{"compound": "Sc2MnRh3", "space_group": "Cmmm", "system": "(010) surface, 19.7 Å film", "method": "optB88-vdW", "total magnetic moment per atom [Bohr magnetons per atom]": 0.72}